Computed values

| formula | system | method | remark | frequency below which phonons contribute 50% of κ_L [THz] | phonon mean free path at 50% cumulative thermal conductivity [nm] |
|---|---|---|---|---|---|
| zinc-blende silicon carbide | substitutional hydrogen on the carbon site, q = 0, 1 unpaired e⁻, off-site H, n_def = 1 × 10²⁰ cm⁻³, T = 300 K, BTE-RTA | PBEsol (partly with r²SCAN force constants) + T-matrix and Boltzmann transport | the same calculation in r2SCAN missed its lab check; leaves out scattering by the defect's spin or reorientation; may not be converged in the phonon mesh; from a small supercell, whose images affect the defect strongly | 1.9 | 2100 |